compound  symmetry  functional  remark  magnetic moment [μB/atom]
monoclinic GaMg₃LiO₅  C2/m  HSE  -  0.00
CsTlAl2O4  C2  r²SCAN  -  0.00
MnRhH2  R-3m  r²SCAN  -  0.00
trigonal TlCs₂Br₃  P-3m1  GGA-PBE  -  0.00
LiMn3CrO8  R3m  r²SCAN  -  0.00
BaGeF6  R-3m  GGA-PBE  -  0.00
tetragonal Ga₆Zn₄Mg₂Sr₃  I4/mmm  r²SCAN  -  0.00
rhombohedral NaAlC₂N₄  R-3m  HSE  -  0.00
TaIr2Ge2  Pnnm  r²SCAN  -  0.00
triclinic LiGe₂VO₆  P-1  r2SCAN+U  -  0.00
monoclinic TaLuPb₂O₆  C2/c  r²SCAN  -  0.00
orthorhombic Co₅FeLuP₄  Amm2  r²SCAN  -  0.26
cubic KCsF₂  Fd-3m  r²SCAN  -  0.00
monoclinic PdBa₂H₄  P2₁/m  r²SCAN  -  0.00
L12 AuPd₃  -  r2SCAN+rVV10  -  0.18
HfFe4Sn  F-43m  r²SCAN  -  1.58
BaFe(SO4)2  R-3  r2SCAN+U  the magnetic order is undecided  0.33
TlPbCr3Se6  C2  r²SCAN  -  0.82
tetragonal Ni₁₂Sr  I4/mmm  r²SCAN  -  0.61
tetragonal InS  I4/mcm  r2SCAN+rVV10  -  0.00
tetragonal Ta₃Ti₂C₃N₂  I4/mmm  r²SCAN  -  0.00
K2CoO3  Imm2  r2SCAN+U  -  0.00
cubic InMnAg₂  Fm-3m  r²SCAN  -  1.07
tetragonal RuFe₃K₄O₈  P-4  r²SCAN  -  0.00